{"compound": "YSc2In2N5", "space_group": "R-3m", "system": "+1% biaxial strain in the (11-20) plane", "method": "PBEsol", "unit cell dimension c [angstrom]": 39.69, "D_calc [g/cm^3]": 6.369, "average nearest-neighbor distance ⟨dNN⟩ [angstrom]": 2.301, "distance from nitrogen to the closest atom in its first coordination shell [angstrom]": 2.260, "d_max from N to its first coordination shell [angstrom]": 2.361, "(112̄0) out-of-plane strain [%]": -0.564}
{"compound": "Cu6SnGe", "space_group": "Pmm2", "system": "+3% uniaxial strain along [001], other dimensions held", "method": "PBE", "average nearest-neighbor distance ⟨dNN⟩ [angstrom]": 2.644, "distance from copper to the closest atom in its first coordination shell [angstrom]": 2.616, "d_max from Cu to its first coordination shell [angstrom]": 3.004}